Within r²SCAN, SrMgZnSn2 in P4/nmm is found to have an E_f of -0.48 eV/atom.